Calculated properties

Calculations on Co4AlGe3 in R3 with optB88-vdW (remark: doubtful: it includes the strain energy of another functional's geometry) yield a heat of formation of -0.26 eV atom⁻¹.
With GW (G₀W₀@PBE), we obtain for calcium zirconium titanium oxide (Ca<sub>2</sub>ZrTiO<sub>6</sub>) in Amm2, no. 38 a computed direct band gap of 4.749 eV.